| Compound | Case | Method | Remark | Result |
|---|---|---|---|---|
| amorphous InGaO_x (In/Ga = 1/1) | metal with a share of the trapped electrons at an O vacancy (charge 0) | HSE06 on r2SCAN geometries | such values missed their lab check, which had only other elements; a learned potential made the glass; some sites may ionize in a larger cell; some sites aren't minima in HSE06; some sites include a lasting rearrangement of the glass | size of the quadrupole coupling C_Q of ¹¹⁵In (mean over 31 sites where that is In) 271 MHz; size of the quadrupole coupling C_Q of ¹¹⁵In (lowest of 31 sites where that is In) 59 MHz; size of the quadrupole coupling C_Q of ¹¹⁵In (highest of 31 sites where that is In) 432 MHz; scatter (1σ) of the size of the quadrupole coupling C_Q of ¹¹⁵In (over 31 sites where that is In) 87 MHz; size of the quadrupole coupling C_Q of ¹¹⁵In (mean over the 4 sites where it's bonded to 3 O) 298 MHz; size of the quadrupole coupling C_Q of ¹¹⁵In (mean over the 20 sites where it's bonded to 4 O) 285 MHz |
| glassy In2O3 | nearest metal to an H on metal at an O vacancy holding two H (charge +2) | HSE06 on r2SCAN geometries | such values missed their lab check, which had only other elements; a learned potential made the glass | size of the quadrupole coupling C_Q of ¹¹⁵In (mean over 7 sites where that is In) 259 MHz; size of the quadrupole coupling C_Q of ¹¹⁵In (lowest of 7 sites where that is In) 88 MHz; size of the quadrupole coupling C_Q of ¹¹⁵In (highest of 7 sites where that is In) 380 MHz; scatter (1σ) of the size of the quadrupole coupling C_Q of ¹¹⁵In (over 7 sites where that is In) 107 MHz |
| amorphous multicomponent oxide with In, Ga and Zn cations in a mole ratio of 2:3:1 | metal with a share of the trapped electrons at an O vacancy holding one H (charge -1; with two electrons trapped on metals) | HSE06 on r2SCAN geometries | such values missed their lab check, which had only other elements; a learned potential made the glass; some sites may ionize in a larger cell; some sites aren't minima in HSE06; some sites include a lasting rearrangement of the glass; most sites are probably less stable than at charge +1 | size of the quadrupole coupling C_Q of ¹¹⁵In (mean over the 3 sites where it's bonded to 5 O) 237 MHz |
| amorphous In-Ga-Zn oxide (In:Ga:Zn = 5:1:3) | nearest metal to an H on metal at an O vacancy holding one H (charge +1) | r²SCAN | such values missed their lab check, which had only other elements; a learned potential made the glass; some sites aren't minima in HSE06; some sites include a lasting rearrangement of the glass | size of the quadrupole coupling C_Q of ¹¹⁵In (mean over 7 sites where that is In) 216 MHz; size of the quadrupole coupling C_Q of ¹¹⁵In (lowest of 7 sites where that is In) 87 MHz; size of the quadrupole coupling C_Q of ¹¹⁵In (highest of 7 sites where that is In) 282 MHz; scatter (1σ) of the size of the quadrupole coupling C_Q of ¹¹⁵In (over 7 sites where that is In) 71 MHz; size of the quadrupole coupling C_Q of ¹¹⁵In (mean over the 4 sites where it's bonded to 5 O and 1 H) 201 MHz |
| amorphous InZnO_x (In/Zn = 1/1) | metal with a share of the trapped electrons at interstitial H (charge -1; with two electrons trapped on metals) | HSE06 on r2SCAN geometries | such values missed their lab check, which had only other elements; a learned potential made the glass; most sites may ionize in a larger cell; some sites aren't minima in HSE06; most sites include a lasting rearrangement of the glass; most sites are probably less stable than at charge +1 | size of the quadrupole coupling C_Q of ¹¹⁵In (mean over 38 sites where that is In) 279 MHz; size of the quadrupole coupling C_Q of ¹¹⁵In (lowest of 38 sites where that is In) 110 MHz; size of the quadrupole coupling C_Q of ¹¹⁵In (highest of 38 sites where that is In) 457 MHz; scatter (1σ) of the size of the quadrupole coupling C_Q of ¹¹⁵In (over 38 sites where that is In) 89 MHz; size of the quadrupole coupling C_Q of ¹¹⁵In (mean over the 12 sites where it's bonded to 3 O) 324 MHz; size of the quadrupole coupling C_Q of ¹¹⁵In (mean over the 19 sites where it's bonded to 4 O) 260 MHz |
| amorphous multicomponent oxide with In, Ga and Zn cations in a mole ratio of 3:1:2 | metal with a share of the trapped electrons at interstitial H (charge -1; with two electrons trapped on metals) | r²SCAN | such values missed their lab check, which had only other elements; a learned potential made the glass; most sites may ionize in a larger cell; some sites aren't minima in HSE06; most sites include a lasting rearrangement of the glass; most sites are probably less stable than at charge +1 | size of the quadrupole coupling C_Q of ¹¹⁵In (mean over the 8 sites where it's bonded to 5 O) 192 MHz |
| low-density a-InGaZnO4 model with ρ = 4.75 g·cm⁻³ | metal with a share of the trapped electrons at an O vacancy holding one H (charge -1; with two electrons trapped on metals) | r²SCAN | such values missed their lab check, which had only other elements; a learned potential made the glass; most sites may ionize in a larger cell; some sites aren't minima in HSE06; some sites include a lasting rearrangement of the glass; most sites are probably less stable than at charge +1 | size of the quadrupole coupling C_Q of ¹¹⁵In (mean over 30 sites where that is In) 281 MHz; size of the quadrupole coupling C_Q of ¹¹⁵In (lowest of 30 sites where that is In) 118 MHz; size of the quadrupole coupling C_Q of ¹¹⁵In (highest of 30 sites where that is In) 454 MHz; scatter (1σ) of the size of the quadrupole coupling C_Q of ¹¹⁵In (over 30 sites where that is In) 92 MHz; size of the quadrupole coupling C_Q of ¹¹⁵In (mean over the 10 sites where it's bonded to 3 O) 320 MHz |
| amorphous multicomponent oxide with In, Ga and Zn cations in a mole ratio of 1:1:4 | metal atom (of those within 4 Å) whose 1s level changes most at an O vacancy (charge +2) | r²SCAN | such values missed their lab check, which had only other elements; a learned potential made the glass; some sites include a lasting rearrangement of the glass | size of the quadrupole coupling C_Q of ¹¹⁵In (mean over 6 sites where that is In) 273 MHz; size of the quadrupole coupling C_Q of ¹¹⁵In (lowest of 6 sites where that is In) 187 MHz; size of the quadrupole coupling C_Q of ¹¹⁵In (highest of 6 sites where that is In) 330 MHz; scatter (1σ) of the size of the quadrupole coupling C_Q of ¹¹⁵In (over 6 sites where that is In) 62 MHz |